Calculations on TlPuSiS4 in P-1 with r2SCAN+rVV10 yield a width of the fully spin-polarized energy window below the VBM of 1.05 eV and a spin splitting between the conduction band edges of 1.07 eV.
With r2SCAN+U, we obtain for Y2V3O9 in P21 an elastic stiffness constant C44 of 116 GPa, an elastic stiffness constant C55 of 92.2 GPa, an elastic stiffness constant C66 of 83.4 GPa, an elastic stiffness constant C15 of 0.6 GPa, an elastic stiffness constant C25 of -0.4 GPa and an elastic stiffness constant C35 of -3.2 GPa.
With r2SCAN, we obtain for CaB12C2 in Imma a 2p-projected electron count per B site in the occupied bands of 2.4, a 2p-projected electron count per C site in the occupied bands of 3.2 and a normalized first moment of the occupied C 2p projected density of states about the VBM of -3.56 eV.
Calculations on Ba6P3Cl2 in C2/m with r2SCAN+rVV10 shifted to the HSE06 gap yield a theoretical absorption onset energy minus bandgap of 0.34 eV, a direct-transition absorption onset at α = 10 × 10⁴ cm⁻¹ of 1.92 eV, an absorption coefficient at 589 nm from direct transitions of 17 per μm and an ideal PCE at 0.5 μm absorber thickness (direct transitions only) of 15.0 %.
With r2SCAN, we obtain for Ca2NiIrSn2 in Ibam a magnetic moment of 0.07 Bohr magnetons per atom.
Calculations on Zr4CuGa3 in Pmm2 with r2SCAN yield an elastic stiffness constant C44 of 65.1 GPa, an elastic stiffness constant C55 of 65.4 GPa and an elastic stiffness constant C66 of 123 GPa.
Calculations on Cs3TmF6 in P-1 with r2SCAN shifted to the HSE06 gap yield a long-wavelength refractive index of 1.48, a high-frequency dielectric constant of 2.18, a real part of the complex refractive index at 589 nm of 1.49, a Δn (long-wavelength limit) of 0.002, a refractive-index anisotropy at 589 nm of 0.002 and a reciprocal dispersive power of 85.
Calculations on VFeAu in I4mm with r2SCAN yield a shear modulus G of 69.2 GPa, a modulus of elasticity of 179 GPa, a negative ratio of transverse to axial strain of 0.30, a ρ of 11.5 g/cm3, an incompressibility K of 147 GPa and a universal anisotropy index A^U of 1.2.
With r2SCAN, we obtain for Cs3Nb5O14 in P31m a volume of 19.3 Å^3/atom.
Calculations on Fr2KTaTe4 in I-42m with r2SCAN+rVV10 yield an ab-plane hole mass of 1.0 m_0 and a c-axis hole effective mass of 1.7 m_0.
Calculations on VCrFe2 in Cmm2 with r2SCAN yield an average atomic basin volume of vanadium from Bader analysis of 10.9 Å3, an average atomic basin volume of chromium from Bader analysis of 12.0 Å3 and an average atomic basin volume of iron from Bader analysis of 12.1 Å3.
With r2SCAN, we obtain for SrAu4Bi in F-43m a shear modulus G of 25.0 GPa, a modulus of elasticity of 68.9 GPa, a negative ratio of transverse to axial strain of 0.38, a ρ of 13.6 g/cm3, an incompressibility K of 93.5 GPa and a universal anisotropy index A^U of 0.05.
Calculations on Bi3Se4 in R-3m with r2SCAN+rVV10 yield an imaginary part of the interband dielectric function at 3 eV of 31 and an imaginary part of the interband dielectric function at 5 eV of 3.3.
Calculations on MnSe5 in P2/m with r2SCAN+rVV10 yield a site-averaged Mn spin moment (incl. induced contributions) of 3 Bohr magnetons.
With r2SCAN, we obtain for Li3Pu3TaS8 in R-3m a volume of 21.8 Å^3/atom.
With r2SCAN, we obtain for LaRhTiO6 in C2 an effective density of states in the valence band at 300 K of 4.6e+20 cm⁻³, an energy offset ΔE to the next same-spin valence band of 0.09 eV and a depth of the opposite-spin valence-band top below the VBM of 0.18 eV.
Calculations on TmPtAs in P63/mmc with r2SCAN (remark: metallic, and in good metals electrons carry most of the heat) yield a K/μ of 2.71, a longitudinal sound velocity of 3.91 km/s, a shear-wave speed cs of 1.94 km/s, a mean sound speed of 2.18 km/s, a Debye temperature θD of 241 K and a minimum lattice thermal conductivity of 0.60 W/(m·K).
With r2SCAN, we obtain for SrLa2In3 in P4/mmm an unscreened plasma frequency of 3.41 eV, a Fermi-surface rms average of vF of 5.31 ×10⁵ m/s, a product of electrical resistivity ρ and carrier mean free path λ of 25.8 ×10⁻¹⁶ Ω m², a lowest Drude plasma frequency of 2.95 eV, a Drude plasma energy (maximum over directions) of 3.61 eV and a ρλ product along the best axis of 21.8 ×10⁻¹⁶ Ω m².
With r2SCAN, we obtain for YMgRh2 in P4/mmm an imaginary part of the interband dielectric function at 0.5 eV of 28, an imaginary part of the interband dielectric function at 0.75 eV of 47, an imaginary part of the interband dielectric function at 1 eV of 44, an imaginary part of the interband dielectric function at 1.25 eV of 28, an imaginary part of the interband dielectric function at 1.5 eV of 19 and an imaginary part of the interband dielectric function at 2 eV of 13.
Calculations on NiAuSn4 in P21/c with r2SCAN yield a 5p-projected electron count per Sn site in the occupied bands of 2.5 and a tin 5p band centre (filled states only, Fermi level at zero) of -3.00 eV.
Calculations on Na5TlBr6 in C2/m with r2SCAN+rVV10 yield a volume of 27.6 Å^3/atom.
Calculations on Ca5Rh2 in C2/c with r2SCAN yield a shortest Ca–Rh distance of 2.84 Å.
Calculations on BaCu4As3 in P4/mmm with r2SCAN yield an abs. cross section per particle volume (small sphere in water, 400–700 nm) of 24 μm²/μm³ and an abs. cross section per particle volume (small sphere in water, 700–1350 nm) of 9.5 μm²/μm³.
With r2SCAN, we obtain for BaSrPdPt in Amm2 a D(EF) of 0.094 per eV per atom.
Calculations on Na2CoCl4 in Pnma with HSE06 yield a theoretical smallest direct band-gap energy Eg,dir of 4.71 eV.
Calculations on YNiO3 in R-3c with r2SCAN+U yield an avg. Bader charge (Y) of 2.25 e, an avg. Bader charge (Ni) of 1.44 e and an avg. Bader charge (O) of -1.23 e.
Calculations on Y3Au2In4 in C2/m with r2SCAN yield an avg. Bader charge (Y) of 1.66 e, an avg. Bader charge (Au) of -1.53 e and an avg. Bader charge (In) of -0.48 e.
Calculations on RbZnScCl6 in P-31c with r2SCAN+rVV10 yield an n-type DOS effective mass of 4.6 m_0, a 300 K effective density of conduction-band states NC of 2.5e+20 cm⁻³, an energy separation between the two lowest conduction bands of 0.00 eV, an effective mass of a hole (m*h) of 6.7 m_0, a mdh* of 12 m_0 and an effective density of states in the valence band at 300 K of 1e+21 cm⁻³.
With r2SCAN shifted to the HSE06 gap, we obtain for Ag3PSe4 in P-43n a long-wavelength refractive index of 2.81, a high-frequency dielectric constant of 7.88, a real part of the complex refractive index at 589 nm of 3.25, a direct-transition absorption onset at α = 1 × 10⁴ cm⁻¹ of 1.92 eV, a theoretical absorption onset energy minus bandgap of 0.98 eV and a direct-transition absorption onset at α = 10 × 10⁴ cm⁻¹ of 2.71 eV.
Calculations on TlPd2S3 in P-3m1 with r2SCAN yield an EFG tensor eigenvalue Vzz for Tl of -18.3 ×10²¹ V/m², a (Vxx − Vyy)/Vzz at the Tl site of 0.00, an EFG tensor eigenvalue Vzz for S of -4.43 ×10²¹ V/m², a (Vxx − Vyy)/Vzz at the S site of 0.32, a magnitude of the S quadrupole coupling constant of 7.44 MHz and a highest-frequency S NQR line of 3.78 MHz.
With r2SCAN, we obtain for Ba2VO4Cl in Pbcm a shortest V–O distance of 1.71 Å, a shortest Ba–O distance of 2.72 Å and a shortest Ba–Cl distance of 3.15 Å.
Calculations on TiTaGeC in P63mc with r2SCAN yield a shortest Ti–C distance of 2.13 Å, a shortest Ta–C distance of 2.18 Å and a shortest Ti–Ge distance of 2.71 Å.